Task: estimate the r2SCAN+rVV10 result for one H2O molecule on free-standing monolayer h-BN with a triangular nine-atom hole (six B and three N) whose 9 rim atoms each carry one H (in its well within the opening).
Answer: shortest distance from the molecule's H to the sheet's H 2.03 Å, longest O-H bond length in the molecule 0.976 Å, guest-induced pore widening (mean lateral shift of the nearest atoms away from the guest) 0.01 Å, maximal single-atom displacement in the host sheet 0.21 Å and net spin magnetic moment μ$_s$ 0.00 Bohr magnetons